{"formula": "4H-SiC", "sg": "P6_3mc", "case": "complex formed by Cl at the C position and a F interstitial defect (Cl_C–F_i), 4H polytype, charge -1, spin 1/2, on the hexagonal site of C, about C1 symmetry, nucleus: Si with 4 C at 1.85 to 1.88 Å, 2.65 Å from the atom with the most spin", "xc": "PBEsol on HSE06 geometries", "site spin magnetisation (Voronoi-cell integration) [electrons]": 0.040}
{"formula": "baddeleyite (ZrO2)", "case": "complex formed by F at the O position and Ga at the Zr position (F_O–Ga_Zr), charge +1, spin 1/2, on the O site with 3 Zr at a mean 2.09 Å, about C1 symmetry, nucleus: Ga with 5 O at 1.90 to 2.12 Å, part of the defect, 2.12 Å from the atom with the most spin", "xc": "PBEsol on HSE06 geometries", "remark": "a lower, rearranged state exists", "site spin magnetisation (Voronoi-cell integration) [electrons]": -0.007}
{"formula": "monoclinic HfO2", "case": "complex formed by Ta at the Hf position and Zr at the Hf position (Ta_Hf–Zr_Hf), charge -1, spin 1, about C1 symmetry, nucleus: Zr with 7 O at 2.06 to 2.29 Å, part of the defect, 3.33 Å from the atom with the most spin", "xc": "DD-PBE0 on HSE06 geometries", "site spin magnetisation (Voronoi-cell integration) [electrons]": 0.066}